First-principles data

A Ta substitutional on Ge in A15 Mo3Ge (1 in every 8 substituted) was studied in HSE06, where its energy of substitution equals 1.10 eV.